Simulation summary

## wurtzite GaN [P63mc], F on N's site next to Li on Ga's site, charge +1, spin 1/2, about Cs symmetry, nucleus: Ga with 4 N at 1.92 to 1.96 Å, 1.95 Å from the atom with the most spin, mean of 2 alike
PBEsol on HSE06 geometries results
remark: the isotropic part lacks core polarization
A_iso(⁶⁹Ga): -63.9 MHz
anisotropic part (A∥ − a_iso)/2 of the ⁶⁹Ga hyperfine interaction: 2.02 MHz